Calculated properties

Formula	Symmetry	Method	Result
hexagonal Ca1 Mn1 O1 S1	P6$_{3}$mc, #186	r2SCAN meta-GGA	max. atomic-sphere spin moment m$_{s}$ 3.67 Bohr magnetons; energy of the lowest competing magnetic order relative to the lowest altermagnetic order -114 meV per magnetic atom
tetragonal Mg1 Mn1 O4 Zn2	I$\bar{4}$2m, #121	r²SCAN+U	max. atomic-sphere spin moment m$_{s}$ 4.04 Bohr magnetons
monoclinic In1 La1 Mn1 S3	P2$_{1}$/m, #11	r²SCAN+rVV10	max. atomic-sphere spin moment m$_{s}$ 4.02 Bohr magnetons
cubic La1 Ni1 O6 Sr1 Ta1	F$\bar{4}$3m, #216	r²SCAN+U	max. atomic-sphere spin moment m$_{s}$ 1.70 Bohr magnetons